Computed values

rMS-RPBEl gives the (001) surface of LaO3 in Cmcm (8.3 Å film) (remark: doubtful: it includes the strain energy of another functional's geometry) an E_surf of 0.3 J m-2.

HSE06 predicts that the (100) surface of InAl4N5 in I-4 (14.2 Å film) has an E_surf of 3.6 J m-2.

SevenNet-l3i5 (machine-learned potential) gives the (100) surface of PtTe5 in P2/m (10.2 Å film) an E_surf of 0.1 J m-2.

BEEF-vdW gives the (110) surface plane of FeTaTi2 in P4/mmm (film thickness 8.4 Å) (remark: doubtful: it includes the strain energy of another functional's geometry) an E_surf of 2.3 J m-2.